Formula, Space group, Case, Functional, Result
V3B4, "Immm, #71", "ε = +3% along [001], all other strain components zero", r2SCAN, "mean density of states in a window of roughly ±0.2 eV centred on E_F 0.403 states/eV per atom; uniaxial stress (+ tensile, − compressive) 18.24 GPa"
C3H9ISn, "P21/m, #11", at 1.5 GPa, rVV10, average volume per atom 12 Å³/atom
SrO2, Pnma, +0.5% biaxial strain in the (010) plane, HSE06, theoretical bandgap energy 4.4 eV
MnCuO2, "P-1, #2", -2% uniaxial deformation along [100], PBEsol, theoretical bandgap energy 0.5 eV